Computed values

Task: estimate the LDA result for ordered InGa$_{0.5}$Al$_{0.5}$Se$_3$ (space group Cm).
Answer: calculated smallest direct gap 1.031 eV